{"compound": "HfO2 (amorphous, 6.7 surface F per nm²)", "system": "methoxo(methyl)bis(methylcyclopentadienyl)hafnium adsorbed, surface cell area 1.19 nm²", "method": "r²SCAN+rVV10", "remark": "one patch of a glass that a learned potential made; the slab has a lower form", "shortest distance from the molecule's O to the surface's Hf [Å]": 2.28, "elongation of the molecule's most stretched Hf-O bond on adsorption [%]": 8, "net Bader charge of the adsorbed molecule [e]": 0.10}